Calculated properties

a ThGe(100) [Fm-3m] contact on CaMg2Sb2(10-11) [P-3m1] was studied in r2SCAN+rVV10 with HSE06 band edges (remark: this method failed a lab check: a barrier's change between two metals on one substrate), where its n-type Schottky barrier equals 0.72 eV and its p-type Schottky barrier equals 0.45 eV.

Within r2SCAN+rVV10 with HSE06 band edges, a TaB2(10-11) [P6/mmm] contact on Na2O(110) [Fm-3m] (remark: this method failed a lab check: a barrier's change between two metals on one substrate) is found to have an n-type Schottky barrier of 0.31 eV and a p-type Schottky barrier of 3.28 eV.

Within r2SCAN with HSE06 band edges, BaSi on GaN(10-10) (remark: this method failed its lab check) is found to have an n-type Schottky barrier of 1.00 eV and a p-type Schottky barrier of 2.16 eV.

a film of Si0.7Er0.3O1.85 on 4H-SiC was studied in r2SCAN with hybrid band edges (remark: a learned potential made the glass; this method failed a lab check: barrier for electrons; 4f levels left out), where its conduction-band offset ΔEc (barrier for electrons) equals 2.209 eV.

Zr3Cu4Si2 on Si(001) was studied in r2SCAN with HSE06 band edges (remark: this method failed its lab check), where its n-type Schottky barrier equals 0.08 eV and its p-type Schottky barrier equals 1.03 eV.

Os on GaAs(001) was studied in r2SCAN with HSE06 band edges (remark: this method failed a lab check: a barrier's change between two contacts on one III–V crystal; this method failed a lab check: a barrier's change between two nitrides or other such compounds on Si or Ge), where its n-type Schottky barrier equals 0.48 eV and its p-type Schottky barrier equals 0.74 eV.

Within r2SCAN with HSE06 band edges, a HfPd3/ZnO(000-1) stack (remark: this method failed its lab check) is found to have an n-type Schottky barrier of 1.23 eV and a p-type Schottky barrier of 1.26 eV.

Within r2SCAN with HSE06 band edges, a Pt2Te3/ZnO(0001) stack (remark: this method failed its lab check) is found to have an n-type Schottky barrier of -0.41 eV and a p-type Schottky barrier of 2.91 eV.

Within r2SCAN with hybrid band edges, amorphous Zn0.7Ti0.3O1.3 on GaN (remark: a learned potential made the glass; this method failed a lab check: barrier for electrons) is found to have a conduction-band offset ΔEc (barrier for electrons) of 0.507 eV.

a TiRe/c-BN(110) stack was studied in r2SCAN with HSE06 band edges (remark: this method failed its lab check), where its n-type Schottky barrier equals 3.51 eV and its p-type Schottky barrier equals 2.27 eV.

Within r2SCAN with HSE06 band edges, a ScCu/AlGaN2(0001) stack (remark: this method failed its lab check) is found to have an n-type Schottky barrier of 2.07 eV and a p-type Schottky barrier of 2.12 eV.

an Y/AlGaN2(10-10) stack was studied in r2SCAN with HSE06 band edges (remark: this method failed its lab check), where its n-type Schottky barrier equals 1.16 eV and its p-type Schottky barrier equals 3.02 eV.

Pbam Ru5Si3(110) on Pnma SrH2(100) was studied in r2SCAN+rVV10 with HSE06 band edges (remark: this method failed a lab check: a barrier's change between two metals on one substrate), where its n-type Schottky barrier equals 1.49 eV and its p-type Schottky barrier equals 2.72 eV.

a Hf2Ga3/H-terminated diamond(100) stack was studied in r2SCAN with HSE06 band edges (remark: this method failed its lab check), where its n-type Schottky barrier equals 4.68 eV and its p-type Schottky barrier equals 0.62 eV.

Within r2SCAN, Er3Si5(0001)/Si(111) interface with interstitial O (areal density 1.3 × 10¹⁴ cm⁻²) (remark: another sort of site lies lower; an idealized interface; this method failed its lab check) is found to have an electron Schottky barrier height of 0.18 eV and a Schottky barrier height for holes of 0.60 eV.

a Ni2Si(101) [Pnma] contact on MnTe(0001) [P63/mmc] was studied in r2SCAN+rVV10 with HSE06 band edges (remark: this method failed a lab check: a barrier's change between two metals on one substrate), where its n-type Schottky barrier equals 0.99 eV and its p-type Schottky barrier equals 0.07 eV.

a MnGa(101) [P4/mmm] contact on MoS2(0001) [R3m] was studied in r2SCAN+rVV10 with HSE06 band edges (remark: this method failed a lab check: a barrier's change between two metals on one substrate), where its n-type Schottky barrier equals 0.55 eV and its p-type Schottky barrier equals 0.86 eV.

Within r2SCAN, chlorine interstitial at the PtSi(001)/Si(001) interface (areal density 0.84 × 10¹⁴ cm⁻²) (remark: another sort of site lies lower; the Fermi level reaches a band edge; an idealized interface; this method failed its lab check) is found to have an electron Schottky barrier height of 0.69 eV and a Schottky barrier height for holes of 0.09 eV.

Within r2SCAN+rVV10 with HSE06 band edges, a NiSi(111) [Pnma] contact on CdZnTe2(100) [P-4m2] [zincblende (110)] (remark: this method failed a lab check: a barrier's change between two metals on one substrate) is found to have an n-type Schottky barrier of 0.69 eV and a p-type Schottky barrier of 0.84 eV.

an AuSn(10-10) [P63/mmc] contact on InGaO3(0001) [P63/mmc] was studied in r2SCAN+rVV10 with HSE06 band edges (remark: this method failed a lab check: a barrier's change between two metals on one substrate), where its n-type Schottky barrier equals -0.18 eV and its p-type Schottky barrier equals 3.48 eV.

a SrSn2As2(0001) [R-3m] contact on ZnS(110) [F-43m] was studied in r2SCAN+rVV10 with HSE06 band edges (remark: this method failed a lab check: a barrier's change between two metals on one substrate), where its n-type Schottky barrier equals 1.26 eV and its p-type Schottky barrier equals 2.14 eV.

Within r2SCAN+rVV10 with HSE06 band edges, a RuAl(110) [Pm-3m] contact on Hf2N2S(01-11) [P-3m1] (remark: this method failed a lab check: a barrier's change between two metals on one substrate) is found to have an n-type Schottky barrier of 0.31 eV and a p-type Schottky barrier of 1.44 eV.

a Li/Cd2SeTe(001) stack was studied in r2SCAN with HSE06 band edges (remark: this method failed a lab check: a barrier's change between two contacts on one III–V crystal; this method failed a lab check: a barrier's change between two nitrides or other such compounds on Si or Ge), where its n-type Schottky barrier equals -0.65 eV and its p-type Schottky barrier equals 1.74 eV.

Within r2SCAN+rVV10 with HSE06 band edges, a CoGe(001) [C2/m] contact on Cu3TaSe4(100) [P-43m] (remark: this method failed a lab check: a barrier's change between two metals on one substrate) is found to have an n-type Schottky barrier of 1.01 eV and a p-type Schottky barrier of 1.39 eV.

Within r2SCAN+rVV10 with HSE06 band edges, the Ag(111)/1L PdS2 junction (remark: this method failed a lab check: a barrier's change between two contacts, against spectra) is found to have an n-type Schottky barrier of 0.435 eV and a p-type Schottky barrier of 1.802 eV.

a NbN/6H-SiC(0001) stack was studied in r2SCAN with HSE06 band edges (remark: this method failed its lab check), where its n-type Schottky barrier equals 1.24 eV and its p-type Schottky barrier equals 1.67 eV.

a Ni2Si/Si(110) stack, with segregated In was studied in r2SCAN with HSE06 band edges (remark: this method failed its lab check), where its n-type Schottky barrier equals 0.40 eV and its p-type Schottky barrier equals 0.72 eV.

Gd on AlN(0001) was studied in r2SCAN with HSE06 band edges (remark: this method failed its lab check; 4f levels left out), where its n-type Schottky barrier equals 1.24 eV and its p-type Schottky barrier equals 4.37 eV.

a LaIr2/diamond(100) stack was studied in r2SCAN with HSE06 band edges (remark: this method failed its lab check), where its n-type Schottky barrier equals 4.03 eV and its p-type Schottky barrier equals 1.27 eV.

Within r2SCAN with hybrid band edges, a film of Hf0.6Y0.4O1.8 on 4H-SiC (remark: a learned potential made the glass; this method failed a lab check: barrier for electrons) is found to have a conduction-band offset ΔEc (barrier for electrons) of 0.622 eV.

a BePd/O-terminated diamond(100) stack was studied in r2SCAN with HSE06 band edges (remark: this method failed its lab check), where its n-type Schottky barrier equals 3.25 eV and its p-type Schottky barrier equals 2.04 eV.

a HfGa3/AlN(10-10) stack was studied in r2SCAN with HSE06 band edges (remark: this method failed its lab check), where its n-type Schottky barrier equals 2.35 eV and its p-type Schottky barrier equals 3.25 eV.